## WC [P-6m2], Os migration by the vacancy mechanism, on W's site, paired with a vacancy of W, rich limits set by the pure elements or spontaneous vacancies, ignoring other compounds
optB86b-vdW on r²SCAN geometries results
remark: the same calculation in r2SCAN missed its lab check; diffusion in real samples may be far faster
activation energy of diffusion with equilibrium vacancies (W-rich): 10.41 eV
activation energy of diffusion with equilibrium vacancies (C-rich): 9.92 eV

## ZrC [Fm-3m], Ge migration by the vacancy mechanism, on Zr's site, paired with a vacancy of Zr, rich limits set by the pure elements or spontaneous vacancies, ignoring other compounds
r²SCAN results
remark: this method missed its lab check; a lower path may be missing; diffusion in real samples may be far faster
activation energy of diffusion with equilibrium vacancies (Zr-rich): 9.28 eV
activation energy of diffusion with equilibrium vacancies (C-rich): 8.14 eV